Calculated properties

- Cs₂HgSn (space group I4̄c2): DFT-r2SCAN net magnetic moment 0.00 μB per atom
- Mn₃IrAl (space group P2₁2₁2₁), (110) surface plane: DFT-r2SCAN surface energy 1.96 J/m²
- LiSc3Ga2H4 (space group P4/mmm): DFT-r2SCAN formation energy -0.65 eV per atom
- WMn3Al4Si4 (space group C2): DFT-r2SCAN formation energy -0.23 eV per atom
- NiCoSnS₄ (space group P4/nmm): r²SCAN+rVV10 (remark: the magnetic order is undecided) net magnetic moment 0.00 μB per atom
- V₃Mn₂Si₃ (space group P6₃/mcm): DFT-r2SCAN density 5.76 g/cm³, energy above competing phases 45 meV/atom, cohesive energy 4.79 eV/atom, states at Fermi level 0.63 per eV per atom
- Cu₃(PO₄)₂ (space group P2₁/c): DFT-HSE06 calculated least direct gap 3.70 eV
- FeSb₃O₆ (space group R3c): r²SCAN+U+rVV10 calculated least direct gap 2.34 eV
- V₂SiSe₅ (space group Cm): r²SCAN+rVV10 (remark: the magnetic order is undecided) net magnetic moment 0.38 μB per atom
- Ti₇Co₅B₆ (space group P6/mmm): DFT-r2SCAN shear modulus 114 GPa, Young's modulus 285 GPa
- Cd₆TcO₈ (space group Fm3̄m): DFT-r2SCAN bulk modulus 132 GPa
- RhTiS3 (space group P1): r²SCAN+rVV10 net magnetic moment 0.00 μB per atom
- Nb6C (space group P21/m), no spin: DFT-r2SCAN formation energy -0.20 eV per atom
- Mg3ZrB6O14 (space group Cm): DFT-HSE06 calculated least direct gap 5.69 eV
- Al₂(CN₂)₃ (space group R3̄c), (112̄0) surface plane: DFT-r2SCAN surface energy 0.65 J/m²
- Zn4SnO5 (space group Pca21): r²SCAN+rVV10 formation energy -1.61 eV per atom